Computed values

Pt-site Rh (Rh_Pt) in PtS (platinous sulfide) [P4₂/mmc] (substituted fraction x = 1/16) was studied in DFT-PBEsol (remark: doubtful: it includes the strain energy of another functional's geometry), where its substitution energy equals 0.46 eV.